First-principles data

With HSE06 on r²SCAN geometries, we obtain for a Ga atom (bonded to 4 O; to 5 O without the defect; 3.72 Å from the defect) at an O vacancy with one H 3.0 Å away (charge -1; as H on metal; the missing O was bonded to 3 Ga; the metals nearest to the vacant site are Ga at 1.4 Å, Ga at 1.7 Å, Ga at 2.2 Å, Ga at 3.5 Å and Ga at 3.5 Å) in amorphous In-Ga oxide (In:Ga = 1:5) (remark: such values missed their lab check; a learned potential made the glass; metals trap two of the electrons, and in HSE06 such forms are almost never as stable as charge +1; includes a lasting rearrangement of the glass) a gallium-71 quadrupolar coupling C_Q of 27.2 MHz.

Calculations on a Ga atom (bonded to 4 O; 3.08 Å from the defect) at an O vacancy with one H 2.4 Å away (charge -1; as H on metal; the missing O was bonded to 3 Ga; the metals nearest to the vacant site are Ga at 1.5 Å, Ga at 1.7 Å, Ga at 2.1 Å, Ga at 3.1 Å and Zn at 3.4 Å) in amorphous ternary oxide containing gallium and zinc in a mole ratio of 5 to 1 with r2SCAN (remark: such values missed their lab check; a learned potential made the glass; metals trap two of the electrons) yield a gallium-71 quadrupolar coupling C_Q of 11.8 MHz and an EFG tensor asymmetry of 0.52.

Calculations on a Ga atom (with a share of the trapped electrons; neighbours O at 1.89, 1.89 and 1.93 Å; nearest metal Ga at 2.54 Å; 4.1 Å from the defect) at interstitial H (charge -1; as a hydroxyl; nearest metals Ga at 2.4 Å, Ga at 2.5 Å, Ga at 2.7 Å, Ga at 2.7 Å and Ga at 2.8 Å) in amorphous Ga2O3 with LAK on r²SCAN geometries (remark: such values missed their lab check; a learned potential made the glass; metals trap two of the electrons) yield a gallium-71 quadrupolar coupling C_Q of -25.3 MHz and an EFG tensor asymmetry of 0.45.

Calculations on a Ga atom (bonded to 4 O; 3.49 Å from the defect) at an O vacancy holding one H (charge -1; as H on metal; the missing O was bonded to 2 Ga and 2 Zn; nearest metals Ga at 1.8 Å, Zn at 2.1 Å, Zn at 2.1 Å, Ga at 2.4 Å and Ga at 3.3 Å) in amorphous ternary oxide containing gallium and zinc in a mole ratio of 2 to 1 with LAK on r²SCAN geometries (remark: such values missed their lab check; a learned potential made the glass; metals trap two of the electrons; includes a lasting rearrangement of the glass) yield a gallium-71 quadrupolar coupling C_Q of -18.4 MHz.

With HSE06 on r²SCAN geometries, we obtain for a Ga atom (bonded to 5 O; 3.39 Å from the defect) at an O vacancy (charge 0; the missing O was bonded to 2 In and 1 Ga; nearest metals Ga at 1.5 Å, In at 1.8 Å, In at 2.3 Å, Ga at 3.4 Å and Ga at 3.4 Å) in amorphous ternary oxide containing indium and gallium in a mole ratio of 1 to 2 (remark: such values missed their lab check; a learned potential made the glass) a gallium-71 quadrupolar coupling C_Q of 23.2 MHz.